Simulation summary

Calculations on Tc on Zr's site in monoclinic ZrO2 [P21/c] (charge -1, spin 1, about C1 symmetry, nucleus: Zr with 7 O at 2.05 to 2.27 Å, 3.18 Å from the atom with the most spin) with HSE (remark: hardly checked against measurements for such a metal; the isotropic part lacks core polarization) yield an anisotropic component (A∥ − A_iso)/2 of the ⁹¹Zr hyperfine tensor of -0.40 MHz.
Calculations on a nearest-neighbor O_i–W_Hf pair in HfZrO4 [Pc] (polar orthorhombic phase, Hf and Zr in alternate (001) planes, charge -1, spin 1/2, about C1 symmetry, nucleus: Zr with 7 O at 2.05 to 2.28 Å, 3.48 Å from the atom with the most spin) with HSE (remark: hardly checked against measurements for such a metal; the isotropic part lacks core polarization) yield an anisotropic component (A∥ − A_iso)/2 of the ⁹¹Zr hyperfine tensor of -0.92 MHz.